Calculated properties

Crystal	Space group	System	Method	Remark	Result
Al3ScZr2	#74	-	PET-OMAD-S (machine-learned potential)	-	G_VRH 48.87 GPa; Hill Young's modulus EH 124.6 GPa; ν (Hill average) 0.275; longitudinal acoustic velocity (polycrystalline average) 5.881 km s⁻¹; transverse wave speed cT in a polycrystalline solid 3.279 km s⁻¹; Debye temperature from elastic wave velocities 409.0 K
Ba2YAg3Bi4	P-4m2	neutral H interstitial, 30-atom cell, from the pure elements	r2SCAN+D3(BJ)	-	E_f -0.63 eV
BaAu2VSe4	I222	(001) surface, 8.3 Å film	PBEsol	-	work function φ 4.81 eV
NiPt2Zn	#139	Ir_Pt center, sublattice concentration 1/16	PBEsol	-	ΔE_sub 0.72 eV
La2IrPd	P21/m	(010) surface, 4.4 Å film	N12	-	theoretical Eg 0.00 eV
YSc3Zn8	P3m1	neutral Y-on-Zn antisite (site 4 of 4), 36-atom cell	r2SCAN	-	average DOS within approximately ±0.4 eV of the Fermi level 0.719 states/eV per atom
Ni4Zn	#87	-	MACE-MPA-0 (machine-learned potential)	-	atomic volume 11.3 Å3/atom
GaRhSr (101) surface	#129	3.7 Å thick	r2SCAN	-	work function φ 3.17 eV
MgIn4Ga4	I4/mmm	(001) surface, 9.4 Å film	PET-OMat-S (machine-learned potential)	-	surface energy per unit area 0.38 J/m2
Ge2Rh5Si (100) surface	#55	5.4 Å thick	PBEsol	-	surface energy per unit area 1.95 J/m2
NOSc2 (001) surface	#15	6.7 Å thick	WC	-	average DOS within approximately ±0.2 eV of the Fermi level 0.268 states/eV per atom
MgTe (010) surface	#59	14.0 Å thick	HISS+SOC	-	conduction band minimum below the vacuum level 2.98 eV
Nb3Au	Pm-3n	Cr substituting for Nb, 1 in 24	r2SCAN	-	average DOS within approximately ±0.4 eV of the Fermi level 1.038 states/eV per atom; spin polarization near the Fermi level 3.68 %; net spin magnetisation per cell 7.294 μ_B; maximum site-projected spin moment 3.215 μ_B
BaPtAl2	Cmcm	neutral Al-on-Pt antisite, 32-atom cell	MS-B86bl	-	average DOS within approximately ±0.4 eV of the Fermi level 0.504 states/eV per atom
CoIr2Mo	#40	-	PBEsol	-	atomic volume 13.3 Å3/atom
B2FeMn2 (101) surface	#127	6.4 Å thick	BEEF-vdW	-	magnetic moment per atom 1.07 μB per atom
GeNi8	#139	V_Ni^0 center (next to 1 Ge and 11 Ni), supercell size: 27 atoms	r2SCAN	doubtful: the average over energy may be far from the value at the Fermi level itself, and can even change the other way	spin polarization near the Fermi level -59.31 %
BaBi2Mn2	#11	-	SevenNet-l3i5 (machine-learned potential)	not the ground state; doubtful: it relaxed to a cell whose proportions differ from the given one's by over 8%	bulk modulus B 25 GPa
Al2GeNi2Ta	#139	-	BEEF-vdW	-	average DOS within approximately ±0.4 eV of the Fermi level 0.344 states/eV per atom
Mo2NbTa2W2	#38	-	PBEsol	-	atomic volume 16.3 Å3/atom
Hf3TiMo8	P-4m2	-	PET-OMat-S (machine-learned potential)	-	C44 68.14 GPa; maximum phonon frequency at Γ (simulation cell) 345.6 1/cm; ν (Hill average) 0.362; longitudinal acoustic velocity (polycrystalline average) 5.127 km s⁻¹; transverse wave speed cT in a polycrystalline solid 2.384 km s⁻¹; Debye temperature from elastic wave velocities 306.2 K
BSc6Se5	#12	V_Se^0 center (site 1 of 3), 36-atom cell, chemical potentials of the pure elements	HSE06	doubtful: it includes the strain energy of another functional's geometry	E_f 4.25 eV
BiInMg	#216	Mg_i^0 center, supercell size: 24 atoms	TASK	doubtful: the moment doesn't fit the electron count, so bands are partly filled on this k-mesh	net spin magnetisation per cell 1.453 μ_B; maximum site-projected spin moment 0.047 μ_B
AuPd2Sn	#123	Pd_Au^0 center, supercell size: 32 atoms	r2SCAN	-	average displacement of first-nearest-neighbor atoms away from the defect site -0.020 Å; maximum change in position of a host atom 0.078 Å